Calculated properties

adsorbed ZrCl4 on fluorinated bixbyite-phase In2O3(111) with an F density of 10.1 nm⁻², coverage 0.56 per nm², intact by r2SCAN+rVV10 (remark: one of several forms of this termination; a bond of the surface opens) => shortest Cl-In bond length between adsorbate and surface 2.52 angstrom, shortest Zr-F bond length between adsorbate and surface 2.05 angstrom, largest Zr-Cl bond length change upon adsorption 0.411 angstrom
AlN (aluminium nitride), C dopant on a N site neighboring a Ti dopant on an Al site, charge +1, spin 1/2, about C3v symmetry, nucleus: N with 4 Al at 1.89 to 1.93 Å, 5.04 Å from the atom with the most spin by r2SCAN on HSE06 geometries (remark: in a test radical the isotropic part was over 25% off the all-electron value) => isotropic ¹⁴N hfcc 0.35 MHz, ¹⁴N dipolar HFCC A_dip (A∥ = A_iso + 2A_dip) 0.38 MHz
GaN (gallium mononitride), Sn dopant on a Ga site neighboring an interstitial H atom, charge +1, spin 1/2, about Cs symmetry, nucleus: Ga with 4 N at 1.93 to 1.97 Å, 3.2 Å from the atom with the most spin by HSE06 (remark: this charge is never the stable one; the isotropic part lacks core polarization) => ⁶⁹Ga isotropic hyperfine coupling -13.4 MHz, dipolar hyperfine coupling T(⁶⁹Ga) (A∥ = A_iso + 2T) -0.68 MHz
Y interstitial in amorphous SiOCN with an H content of 11%, charge 0, mean over cells' lowest sites by r²SCAN (remark: the glass is a bond-switching model; charge or spin leaves the guest in some cells) => electrons lost by Y according to Bader charge analysis 2.06 e, total magnetisation 1 μ_B
H2 adsorbed on Al/Cu-terminated θ-CuAl2(101) by optB88-vdW//rev-vdW-DF2 (remark: the same calculation in rev-vdW-DF2 missed its lab check) => adsorption energy E_ads (negative = bound) -0.06 eV
SiH3CH3 adsorbed on Co/Si-terminated CoSi(100) precovered with 3.2 Me-amd per nm², 1.56 nm² cell, Me-amd: N,N'-dimethylacetamidinate by r2SCAN+rVV10//rev-vdW-DF2 (remark: the same calculation in rev-vdW-DF2 missed its lab check on clean surfaces; it may split as it lands; the layer has a lower arrangement that the search missed; the slab's lower magnetic state isn't used; the clean surface's cell may differ in width) => change in E_ads with respect to the pristine surface (positive = less strongly bound) 0.68 eV
reaction ZrF4* → ZrF3* + F* on Al-terminated D023-ZrAl3(110) by rev-vdW-DF2 => length of the breaking Zr-F bond in the transition state 3.35 angstrom, imaginary frequency of the transition state (magnitude, rigid slab) 137 cm-1, net QTAIM charge on the adsorbate in the transition state -1.56 e, zero-point energy contribution to the forward activation barrier -0.03 eV
reaction AlH3(N(CH3)3)* → AlH3* + N(CH3)3* on Rh(111) precovered with 1.3 hfac per nm², 1.57 nm² cell, hfac: hexafluoroacetylacetonate by rev-vdW-DF2 (remark: this method missed its lab check on clean surfaces' barriers; only an estimate, as no saddle converged) => transition-state level on the energy profile, with the gas-phase reactant as zero -1.94 eV
clean TiC(100), ordered monolayer of the phosphonic acid C12H27O3P (R-PO(OH)2 → RPO3H* + ½ H2, R = dodecyl), 4.29 molecules per nm², 2 per cell by rev-vdW-DF2 (remark: this kind of calculation missed its lab check; such changes were mostly too negative) => coating-induced work function change -0.28 eV
SiC (carborundum) in #216, substitutional Ga on the Si site at the C-core 30° Shockley partial, Burgers vector 1/6⟨112⟩, line along ⟨110⟩, glide plane (111), core structure: glide set, with its core atoms paired along the line, one defect per 12.3 Å of line by HSE06 on r2SCAN geometries (remark: the same calculation in r2SCAN missed its lab check in Si) => Eb to the dislocation (q = -1, Eb > 0 attractive) 0.46 eV, Eb to the dislocation (q = 0, Eb > 0 attractive) 1.11 eV
gaseous AlCl3(PH3), name: trichloro(phosphine)aluminium by binary-encounter-Bethe (BEB) theory on G0W0 levels//ωB97X-D3(BJ) (remark: not checked against measurements) => ionization rate constant Kiz for Maxwellian electrons at Te = 2 eV 3.4e-16 m³/s, ionization rate constant Kiz for Maxwellian electrons at Te = 3 eV 3.4e-15 m³/s, ionization rate constant Kiz for Maxwellian electrons at Te = 5 eV 2.4e-14 m³/s, ionization rate constant Kiz for Maxwellian electrons at Te = 10 eV 1.3e-13 m³/s
amorphous-phase WO3, reaction W-O + HBr → W-Br + H-O of one molecule with one W-O bond, at one 1.7 Å bond picked for a low transition state, with the attacked W bonded to 5 O, and the leaving O to 1 W by PBE0-D3(BJ) on r2SCAN+rVV10 geometries (remark: the same calculation in r2SCAN+rVV10 missed its lab check on reaction energies; a learned potential made the glass; other bonds change too; its cells are open ones, with large voids; the search is unsure in glasses with a metal; the attacked bond doesn't fully break) => overall reaction energy from the free gas molecule and guest-free glass to the product (negative if downhill) -0.90 eV
SiO2(101) (α-cristobalite, 4.9 single silanols/nm²), band of the antisymmetric C-H stretch of CH3 bonded to N (the higher in wavenumber of 2 such; 3 modes per cell) at the reacting site after the step O-SiMe3* + ZrCp(NMe2)3 → O-Zr(C5H5)(NMe2)2* + SiMe3(NMe2) (earlier: SiMe3(NMe2) binds at O-H and loses NMe2 as HNMe2), 1.6 nm² cell by rev-vdW-DF2 (remark: the product may have lower forms) => avg. bond length (stretching bonds) 1.101 angstrom
C-type yttrium sesquioxide, vacant Y site neighboring an interstitial H atom, charge -1, spin 1/2, on the Y site with 6 O at a mean 2.28 Å, about C1 symmetry, nucleus: O with 3 Y at 2.19 to 2.21 Å and 1 H at 2.34 Å, 3.16 Å from the atom with the most spin by r2SCAN on HSE06 geometries (remark: this charge is never the stable one) => ¹⁷O nuclear quadrupole coupling e²Qq/h -1.08 MHz, Voronoi spin population of the atom 0.046 electrons
anatase TiO2 with 1 Be for Ti and 1 W for Ti in 16 formula units, lowest arrangement found, stress-free, space group P1, the ideal anatase cell's axes a ≤ b, single domain at 0 K and fixed strain by PBEsol (remark: the same calculation in r2SCAN+rVV10 missed its lab check; the cell is polar, so this may be a frozen ferroelectric's response) => large-signal permittivity along b over ±1 MV/cm 61.1, ΔPb at 1 MV/cm (stiffer polarity) 5.26 μC/cm², ESD at 1 MV/cm along b (stiffer bias polarity) 2.58 J/cm³, change in polarization on applying 1 MV/cm along the softer of the ±b directions 5.38 μC/cm², charged energy density for a b-axis field of 1 MV/cm with the dielectrically softer polarity 2.66 J/cm³
amorphous GaZnO_x (Ga/Zn = 5/1), O atom (bonded to 3 Ga; 2.89 Å from the defect) at an O vacancy (charge +2; the missing O was bonded to 3 Ga; nearest metals Ga at 1.6 Å, Ga at 2.2 Å, Ga at 2.6 Å, Ga at 3.3 Å and Ga at 3.4 Å) by HSE06 on r2SCAN geometries (remark: such values missed their lab check; a learned potential made the glass; includes a lasting rearrangement of the glass) => oxygen-17 quadrupolar coupling C_Q 5.67 MHz
the reaction SiClI* → SiCl* + I* on Si-terminated Mo5Si3(110) by optB88-vdW//rev-vdW-DF2 (remark: the same calculation in rev-vdW-DF2 missed its lab check) => activation barrier relative to the adsorbed reactant 0.31 eV
the gas-phase dissociative electron attachment e⁻ + TiH(iPr)3 → Ti(iPr)3⁻ (rearranged) + H by r2SCAN-D4//ωB97X-D3(BJ) (remark: not checked against measurements) => reaction threshold energy from thermochemistry at 0 K 2.50 eV
gas-phase formation of NiH2 and BH2Cl from NiHCl and BH3 via ligand exchange by collision-limit rate theory on ωB97M-V//ωB97X-D3(BJ) (remark: not checked against measurements; no saddle was found, and the real rate may be far lower; a ground state's spin is unsure; the pair may be trapped as a complex) => log10 P_rxn per collision (upper limit, 100 °C, high-P limit) -6.9, log10 P_rxn per collision (upper limit, 200 °C, high-P limit) -5.4, log10 P_rxn per collision (upper limit, 300 °C, high-P limit) -4.5, log10 P_rxn per collision (upper limit, 400 °C, high-P limit) -3.9
clean Ru(0001) surface, C atom (bonded to 3 H and N; one of 6 alike) of intact adsorbed ZrCp(NMe2)3, coverage 0.99 per nm² by RPBE ΔSCF on r2SCAN+rVV10 geometries (remark: not checked against measurements; partly dissociated, with a bond stretched by over 18%) => C 1s BE shift (adsorbate-free surface WF added, ref. C bonded to 3 H and N in ZrCp(NMe2)3 gas) -0.22 eV
hydrogenated amorphous silicon carbide (a-SiC:H, 42 at.% H, Si40C44H60 cell), reaction Si-C + CH3OH → Si-OCH3 + H-C of one molecule with one Si-C bond, at one 1.88 Å bond picked as typical, with the attacked Si bonded to 3 C and 1 Si, and the leaving C to 2 H and 2 Si at angles of 101°, 113° and 116° to the bond, in the product by r2SCAN+rVV10 (remark: the glass is a bond-switching model) => Si···C separation of the attacked centre and the leaving atom 4.02 angstrom, Si–O_mol distance at the attacked Si 1.65 angstrom, distance d(O–H) between the molecule's O and the H being transferred 2.37 angstrom, separation between the departing carbon and the hydrogen being transferred 1.08 angstrom
gaseous NiBr, name: nickel monobromide by binary-encounter-Bethe (BEB) theory on G0W0 levels//ωB97X-D3(BJ) (remark: not checked against measurements) => total cross section for ionization by electron impact at 70 eV 7.66 Å², total cross section for ionization by electron impact at 100 eV 7.79 Å², total cross section for ionization by electron impact at 200 eV 6.87 Å², total cross section for ionization by electron impact at 500 eV 4.54 Å², total cross section for ionization by electron impact at 1000 eV 2.91 Å²
GaAs (gallium monoarsenide), interstitial Sb atom, in the lowest form on its migration path by HSE06 (remark: a rival form or path lies close; the same calculation in r2SCAN missed its lab check) => relaxation volume in charge state +1 with the Fermi level at the valence band maximum 39.7 Å3, relaxation volume (charge state +1, electron reservoir at the CBM) 58.4 Å3
corundum (aluminum(III) oxide), Cl dopant on an O site neighboring a Ga dopant on an Al site, charge +2, spin 1/2, about C1 symmetry, nucleus: Al with 6 O at 1.81 to 2.02 Å, 1.86 Å from the atom with the most spin by HSE06 (remark: the sign means little, as η is near 1) => e²qQ/h of ²⁷Al -3.24 MHz, quadrupolar asymmetry parameter ηQ 0.92